rhombohedral HfZrN2 in R3m
functional: PET-MAD-S 1.6 (machine-learned potential)
formation energy: -1.7 eV per atom

tetragonal RbN2 in I4/mmm, -0.75% equibiaxial strain in (100)
functional: DFT (r2SCAN)
density of states within about 0.2 eV of the Fermi level: 0.648 states/eV per atom
mean Fermi velocity: 3.371 10⁵ m/s
energy relative to the unstrained cell: 0.399 meV/atom
mean in-plane stress, positive in tension: -0.345 GPa